initially clean α-Al2O3(1-102) slab in which 4.1 oxygen atoms per nm² have each been exchanged for 2 Br, 1.22 nm² cell by r²SCAN+rVV10 (remark: a rebuilt layer, which a real surface needn't reach) => mean Bader charge on the unmodified surface, lifted Al bonded to 2 added Br 2.58 e, mean Bader charge on the modified surface, lifted Al bonded to 2 added Br 2.50 e
polar orthorhombic Hf0.5Zr0.5O2(001) thin film (space group Pca2_1) with silicon-terminated CoSi2(001) top and bottom electrodes shorted together, 8 cation planes thick, ordered alloy, fluorite-type CoSi2 strained to fit the film, abrupt single-domain model, polarization counted from cubic fluorite, with 1/2 O removed and 1/2 F added for each outermost cation at its top interface by PBEsol on r²SCAN+rVV10 geometries (remark: not checked against measurements; the electrode is strained by up to 5.1%; such voltages were far off in lab checks, mostly with the wrong sign) => (φ_n^top − φ_n^bottom)/e at zero displacement field -0.04 V
gaseous Sc(vinyl)3, name: trivinylscandium by ωB97M-V//ωB97X-D3(BJ) => contribution of scandium 3d atomic orbitals to the molecular orbital holding the excess electron in the rearranged anion 55 %, contribution of scandium 4s atomic orbitals to the molecular orbital holding the excess electron in the rearranged anion 26 %, excess-electron orbital weight outside the occupied shells of the isolated atoms (rearranged anion) 16 %, RMS orbital radius r_rms of the additional electron in the rearranged negative ion 2.0 angstrom
a-In-Sn-Zn-O (In:Sn:Zn = 3:1:2) containing an H_i defect, mean over O sites bonded to 1 In + 2 Sn + 1 Zn by DFT-r2SCAN (remark: a learned potential made the glass; not checked against measurements) => relative energy with respect to the average oxygen site, charge +1 0.43 eV
OSG (SiCOH) with one methyl group per Si atom (modeled as Si22C22O33H66), reaction Si-O + CH3OH → Si-OCH3 + H-O of one molecule with one Si-O bond, at one 1.63 Å bond picked for a low transition state, with the attacked Si bonded to 3 O and 1 C, and the leaving O to 2 Si at an angle of 132° to the bond by transition-state theory on r²SCAN+rVV10 (remark: not checked against measurements; the glass is a bond-switching model; the highest of 2 saddles; no tunnelling or back reaction) => log10 prefactor (s⁻¹, incl. ZPE term, 900 °C) 12.0
amorphous In-Ga-Zn-O (In:Ga:Zn = 2:1:2), Zn atom (bonded to 4 O; 2.38 Å from the defect) at interstitial H (charge +1; as a hydroxyl; nearest metals Zn at 2.4 Å, In at 2.7 Å, In at 2.7 Å, In at 2.8 Å and Zn at 2.9 Å) by LAK on r²SCAN geometries (remark: such values missed their lab check; a learned potential made the glass) => ⁶⁷Zn C_Q 25.2 MHz
zinc-blende GaAs, S–vacancy complex (S_As–V_Ga), in its lowest form at each charge by DFT-HSE06 (remark: the spin is unsure) => hydrostatic strain-induced shift in formation energy for charge state q = 0 at ΔV/V = -1.5% -106 meV, hydrostatic strain-induced shift in formation energy for charge state q = 0 at ΔV/V = +1.5% 85 meV, formation energy shift for q = 0 under -2% in-plane biaxial strain on (001), energetically preferred orientation -227 meV, formation energy shift for q = 0 under +2% in-plane biaxial strain on (001), energetically preferred orientation 67 meV, change in defect formation energy at -1% strain under uniaxial stress along [110] for charge state 0, most favorable orientation -79 meV, change in defect formation energy at +1% strain under uniaxial stress along [110] for charge state 0, most favorable orientation -2 meV
wurtzite GaN (space group P6_3mc, #186), Ca–Zn complex (Ca_Ga–Zn_Ga), in its lowest form at each charge by DFT-HSE06 (remark: the pair may not be bound; not checked against measurements) => relaxation volume at charge -2, Fermi level at the top of the valence band 13.7 Å³, trace of the relaxation volume tensor for q = -2, E_F at the CBM 1.5 Å³, ∂E^f/∂ε_biax, (001) plane, tensile ε > 0, q = -2, E_F = VBM -256 meV/%, dE_f/dε for uniaxial stress ∥ [100] (ε > 0 in tension, q = -2, E_F = E_VBM, min. over orientations) -89 meV/%, maximum strain derivative of the defect formation energy over orientations, uniaxial tension along [100], charge state -2, Fermi level at the VBM -83 meV/%
CH3O adsorbed on the (111) surface of rhodium precovered with 1.3 hfac per nm², 1.57 nm² cell, hfac: hexafluoroacetylacetonate by r²SCAN+rVV10//rev-vdW-DF2 (remark: the same calculation in rev-vdW-DF2 missed its lab check on clean surfaces; the slab's lower magnetic state isn't used; the clean surface's cell may differ in width) => ΔΔE_ads vs. clean surface (positive = weaker binding) -0.15 eV
BaF2 (space group Fm-3m, #225), fluorite-type structure, in shear on (001) along [110], other stresses relaxed by DFT-PBEsol (remark: past the first instability in r2SCAN) => true (Cauchy) shear stress when sheared by 24.5% 4.83 GPa, true (Cauchy) shear stress when sheared by 28% 4.93 GPa, true (Cauchy) shear stress when sheared by 29.8% 4.84 GPa, true (Cauchy) shear stress when sheared by 31.5% 4.67 GPa
nitrided SiO2/4H-SiC (polar faces), O atom (bonded to 3 Si at 1.75 to 1.76 Å; 4.2 Å from the defect's centre; 3.1 Å into the amorphous SiO2 from the interface at the Si face (0001) of 4H-SiC) at an O vacancy (charge +2; 5.4 Å into the amorphous SiO2 from the interface at the C face (000-1) of 4H-SiC) in a stack by PBEsol ΔSCF on HSE06 geometries (remark: atoms' shifts narrowly missed their lab check; one small model of the interface; not converged with the cell's size) => change in the same atom's O 1s binding energy on introducing the defect 2.54 eV, initial-state O 1s binding energy shift relative to the same atom in the defect-free structure 2.61 eV, ΔE_B^final(O 1s), screening term only, vs. the same atom without the defect -0.07 eV
Si(100)-(2×1), with one Cl on each dimer atom, etch step (*O)2(*SiCl)SiCl + Cl2(g) → (*O)2SiCl2 + *SiCl2 (Cl2 breaking the Si-Si dimer bond; O inserted in two of its back bonds), 1.18 nm² cell by rev-vdW-DF2//r²SCAN+rVV10 (remark: r2SCAN+rVV10 missed its lab check on barriers; a lower path may exist) => intrinsic activation barrier (referenced to the adsorbed reactants) 0.61 eV, transition-state energy relative to the separated reactants 0.46 eV, activation energy of the reverse reaction 3.16 eV, overall reaction barrier, taken as the greatest climb from any state to one after it 0.61 eV
vapor-phase conversion of RhF6 to Rh(CH3C(O)O)F5 by protonolysis with CH3C(O)OH (byproduct HF) by PW6B95-D3(BJ)//ωB97X-D3(BJ) (remark: the same calculation in ωB97M-V missed its lab check on transition metals' reaction enthalpies) => ΔH of reaction at 298 K -91.8 kJ mol⁻¹
hydroxylated wurtzite ZnO(0001) surface with 5.6 OH per nm² in bridge sites, Si atom (bonded to 3 H and N) of intact adsorbed trisilylamine, coverage 0.92 per nm² by r²SCAN ΔSCF on r²SCAN+rVV10 geometries (remark: not checked against measurements; the slab has an unscreened polarization field; at best metastable, as a reacted form is lower; a bond of the surface opens) => Si 2p3/2 XPS chemical shift vs. the Si atom bonded to 3 H and N in the free SiH3(NSi2H6) molecule -2.96 eV, initial-state part of the Si 2p3/2 binding-energy shift relative to Si bonded to 3 H and N in gas-phase SiH3(NSi2H6) -1.14 eV, Si 2p3/2 core-level shift, final-state (screening) term, referenced to Si bound to 3 H and N in gaseous SiH3(NSi2H6) -1.82 eV
reaction in which the HF2⁻ anion, accompanied by the NH4⁺ cation, splits the Si–O bond of Si(CH3)2(OH)–OSiH3 (a cluster model of a low-permittivity organosilicate) in water, 3 further explicit waters, etchant at 1 mol/L, its parts already together, associative path by ωB97M-V/SMD//B3LYP-D4 (remark: this method missed its lab check) => free energy of activation ΔG_act (25 °C, max. rise from reactants or any prior minimum) 73.0 kJ mol⁻¹, log10(k_Eyring/s⁻¹) per bond at 25 °C with 1 mol/L pre-associated etchant 0.0
Si diffusion along the Σ7 (321)[-111] symmetric tilt grain boundary in bcc W by DFT-PBEsol (remark: the same calculation in r2SCAN missed its lab check) => Si_W–V_W pair migration barrier along [-111] 1.99 eV, Si_W–V_W pair migration barrier along [1-45] 3.06 eV, silicon interstitial or interstitialcy migration barrier in the [-111] direction 0.38 eV, silicon interstitial or interstitialcy migration barrier in the [1-45] direction 4.05 eV
a-Ga-Zn-O (cation ratio Ga:Zn = 1:5), Zn atom (neighbours O at 1.96, 1.96, 2.00 and 2.17 Å; nearest metal Zn at 2.77 Å), defect-free, quenched sample 7 by r²SCAN ΔSCF (remark: not checked against measurements; a learned potential made the glass) => Zn 2p chemical shift in binding energy, referenced to the average of all Zn sites in the defect-free film 0.06 eV
SiH2Cl2 adsorbed on Si-terminated MnP-type RhSi(011) (axes b < a < c) precovered with 12.6 Si per nm², 1.58 nm² cell by rev-vdW-DF2 (remark: the search may have missed a lower arrangement of the layer) => Cl–Si bond distance in the adsorbate 2.06 angstrom, Si–H bond distance in the adsorbate 1.48 angstrom
CH3CH(CH3)OH* → CH3CH(CH3)O* + H* on Cp-precovered Mo(110) (2.3 Cp/nm²), 1.75 nm² cell by r²SCAN+rVV10//rev-vdW-DF2 (remark: the same calculation in rev-vdW-DF2 missed its lab check on clean surfaces' barriers; the clean surface's cell may differ in width) => ΔE_TS relative to the clean surface (gas-phase reference for both) 0.21 eV
amorphous In-Ga-Zn-O (In:Ga:Zn = 1:3:6), O atom (bonded to 1 Ga and 2 Zn; 3.54 Å from the defect) at an O vacancy (charge 0; the missing O was bonded to 2 Ga and 1 Zn; nearest metals Ga at 1.5 Å, Ga at 1.6 Å, Zn at 2.4 Å, Ga at 3.3 Å and Zn at 3.5 Å) by DFT-r2SCAN (remark: such values missed their lab check; a learned potential made the glass) => nuclear quadrupole coupling constant C_Q of ¹⁷O 4.48 MHz, electric field gradient asymmetry parameter 0.15
rutile SnO2 (space group P4_2/mnm, #136), In dopant on a Sn site (In_Sn), charge 0, spin 1/2, about Cs symmetry, nucleus: Sn with 6 O at 2.01 to 2.17 Å, 2.17 Å from the atom with the most spin by DD-PBE0 on HSE06 geometries (remark: the isotropic part lacks core polarization) => a_iso(¹¹⁹Sn) 102 MHz, axial component b of the tin-119 hyperfine tensor (A∥ = A_iso + 2b) 5.42 MHz
bare Pd(111) surface, ordered monolayer of the phosphonic acid C10H6F17O3P (R-PO(OH)2 → RPO3H* + ½ H2, R = 1H,1H,2H,2H-perfluorodecyl) by BEEF-vdW on rev-vdW-DF2 geometries (remark: not checked against measurements; r2SCAN+rVV10's magnetism here may be an artefact; a small difference, which magnifies errors; at one density or more, without spin, though the layer may be magnetic) => ΔE per added molecule (2.54 → 3.05 molecules/nm², ΔE < 0 favorable) -1.7 eV
an As vacancy near the interface of pseudomorphic In0.5Ga0.5P on GaAs(001), 4.9 Å into the GaAs from interface 1, at a site bonded to 4 Ga by DFT-r2SCAN (remark: one site in one model; a metastable level in HSE06; the defect moves or rebonds away from this site; not converged with the cell's size; the same calculation in HSE06 missed its lab check) => thermodynamic charge transition level ε(-1/-2) referenced to the GaAs valence band maximum 0.75 eV, thermodynamic charge transition level ε(-2/-3) referenced to the GaAs valence band maximum 0.51 eV
monoclinic HfO2, vacancy–vacancy complex (V_Hf–V_O), on the O site with 3 Hf neighbours at a mean 2.08 Å, net spin 1 μB at charge -1 and 0 μB at charge -2 by DFT-r2SCAN (remark: one charge is never the lowest (negative U); from an extrapolated curve; such barriers missed their lab check, and real ones can be far lower) => electron capture barrier from Marcus theory (initial charge state -1) 1.33 eV
gaseous Ti(NMe2)3(O2CH), name: tris(dimethylamido)(formato)titanium by ωB97M-V without VV10//ωB97X-D3(BJ) => permanent dipole moment (PDM) 1.05 D
monoclinic ZrO2, Ga–Si complex (Ga_Zr–Si_Zr), charge 0, spin 1/2, about C1 symmetry, nucleus: O with 1 Si at 1.66 Å and 2 Zr at 2.22 to 2.80 Å, 2.13 Å from the atom with the most spin by DFT-HSE06 (remark: a lower, rearranged state exists) => ¹⁷O HFC principal value A_ii (lowest in magnitude) -9.44 MHz, ¹⁷O principal hyperfine coupling constant (middle by magnitude) -10.9 MHz, ¹⁷O HFC principal value A_ii (greatest in magnitude) -199 MHz, core correction A_1c to the ¹⁷O Fermi-contact hyperfine coupling 53.4 MHz
P21/c Hf0.5Zr0.5O2 with 9.38% of the cations replaced by La and 9.38% by P, stress-free, one quasi-random Hf13Zr13La3P3O64 cell by DFT-PBEsol (remark: not checked against measurements) => average high-frequency dielectric constant ε_∞ 4.85
SiH3CH3* → SiH2CH3* + H* over Si-terminated Mo3Si(110) in the presence of 7.4 CH3 per nm², 1.35 nm² cell by rev-vdW-DF2 (remark: this method missed its lab check on clean surfaces' barriers; the layer has a lower arrangement that the search missed; the layer rearranges into a higher form than its reference, and a lower one may exist) => ΔE_TS relative to the clean surface (gas-phase reference for both) 1.06 eV
fully strained Si0.5Ge0.5 on Si(001), Ge atom (bonded to 1 Si at 2.42 Å and 2 Ge at 2.48 to 2.49 Å; 2.0 Å from the defect's centre; 6.1 Å into the Si0.5Ge0.5 from the interface) at a Si vacancy (charge -2; 4.9 Å into the Si0.5Ge0.5 from the interface) in a stack by HSE06 ΔSCF (remark: atoms' shifts narrowly missed their lab check; one small model of the interface) => change in the same atom's Ge 2p binding energy on introducing the defect -1.15 eV
AbC BcA-stacked HfSSe/SnS2 heterobilayer with HfSSe on top, ordered S-Hf-Se from the bottom, sites lettered from the bottom, anions in capitals, strained to a common lattice by rev-vdW-DF2 with spin-orbit coupling (remark: not checked against measurements) => valence band maximum at the Γ point with respect to the top-surface vacuum level -5.769 eV, layer 1 character of the valence-band maximum (bottom layer = 1) 0.00 %, layer 2 character of the valence-band maximum (bottom layer = 1) 100 %, CBM at M vs. vacuum (top surface) -5.458 eV, fraction of the CBM state localized on layer 1 from the bottom 75 %, fraction of the CBM state localized on layer 2 from the bottom 25 %
CH3CH(CH3)OH(ads) → CH3CH(CH2)OH(ads) + H(ads) on Ru(0001) at a CO precoverage of 9.8 nm⁻², 1.02 nm² cell by optB88-vdW//rev-vdW-DF2 (remark: the same calculation in rev-vdW-DF2 missed its lab check on clean surfaces' barriers) => E_a from the adsorbed reactant 1.15 eV, ΔE_TS relative to the clean surface (gas-phase reference for both) 0.23 eV
ZrB2 (space group P6/mmm, #191), Mn dopant on a B site (Mn_B) by RPBE on r²SCAN geometries (remark: not checked against measurements; may not be converged with the cell's size) => defect formation energy of dissolved Mn, chemical potentials fixed by bulk Mn and bulk B 4.66 eV